Simulation summary

We ran r2SCAN on CaCoSi in P4/nmm, #129 and found that its mean atomic volume is 18 Å³/atom.

When SbOF in C222, #21 is calculated with PBE, the formation energy from the elements is -1.7 eV/atom.